Computed values

[DFT-r2SCAN] MgCd2ZnSe4 (space group Pm): average volume per atom = 26.6 Å³ per atom
[SOGGA] KNa2Au3BiSb (space group R3m): enthalpy of formation = -0.30 eV atom⁻¹
[DFT-PBEsol] ZnIn6SiN8 (space group P-42m): average volume per atom = 14.1 Å³ per atom
[DFT-HSE06] MnAlF5 (space group Immm): lowest optical-branch frequency at the BZ center (negative for an imaginary mode) = 52.96 cm-1
[GW (G0W0@HSE06)] ZnHfN2 (space group I-42d), +0.8% biaxial strain in the (001) plane: computed smallest direct gap = 3.988 eV
[PET-OMat-S (machine-learned potential)] Hg2Zn2Se3Te (space group P-4m2): compression modulus = 46 GPa
[PBE0] AgCd2InS4 (space group I-42m), at 6 GPa: computed band gap = 2.57 eV
[DFT-PBEsol] Ca2Mg2AsS2Cl (space group Imm2): average volume per atom = 21.3 Å³ per atom